amorphous SiO2 of ordinary density, built by bond switching, one CO2 molecule by rev-vdW-DF2 on r²SCAN+rVV10 geometries (remark: not checked against measurements; the glass is a bond-switching model) -> ΔE_sol (free gas → lowest-energy site, negative if exothermic, median over 5 cells) -0.41 eV